interstitial H in amorphous InGaZnO4 (cooled at 3 K/ps) was studied in r²SCAN (remark: a learned potential made the glass; not checked against measurements; the RPA puts such levels lower in energy), where its standard deviation over samples of the transition level (+1/-1, between each charge's most stable site, counting only the hydride at -1) equals 0.10 eV.

Within rev-vdW-DF2, the band of the Si-H stretch of SiH bonded to Ge (one mode per cell) at the reacting site after the step SiH2Cl* → SiH* + HCl(g) (at two bonded surface atoms (Ge-SiH2Cl and Ge-H)) on H-terminated Si(110) (apart from the reaction site) (1.3 nm² per periodic cell) (remark: the product may have lower forms) is found to have a harmonic wavenumber of 1937 cm-1.

Within harmonic transition-state theory on RPBE//rev-vdW-DF2, the reaction Ru(PhEt)(chd)* + O* → Ru(cyclo[CH2CHCHCHCHCH])(PhEt)* + OH* on Ru(10-15) (PhEt: ethylbenzene, chd: 1,3-cyclohexadiene) (remark: the barrier may be far too high, as the path may not begin at the reactant's lowest pose) is found to have a log10 of the backward rate constant in s⁻¹ (300 °C, per site at unit coverages) of 0.5.

Within B3LYP-D4/C-PCM with no outer waters, [La(SO$_{4}$)(H$_{2}$O)$_{7}$]⁺(aq) (capped square antiprismatic, singlet, ligand bound by 2 sulfuryl O; ligand, in any protonation state: sulfate) is found to have a highest harmonic wavenumber of 3840 cm-1.